{"formula": "YbSi", "sg": "Cmcm", "case": "(001) slab, 5.8 Å thin film", "xc": "r2SCAN+rVV10", "density of electronic states g(E) within roughly 0.2 eV on either side of the Fermi level [states/eV per atom]": 1.050}
{"formula": "TiTaN", "sg": "Cmmm", "case": "(100) surface, 10.5 Å film", "xc": "PBEsol", "density of electronic states g(E) within roughly 0.2 eV on either side of the Fermi level [states/eV per atom]": 0.791}